Computed values

[HSE06] YNaTe2 (R-3m, rhombohedral): calculated band gap = 1.84 eV
[r2SCAN] PdNbTa (I4mm, tetragonal): nearest-neighbour Nb–Nb distance = 2.80 Å, nearest-neighbour Pd–Pd distance = 2.80 Å, nearest-neighbour Ta–Ta distance = 2.80 Å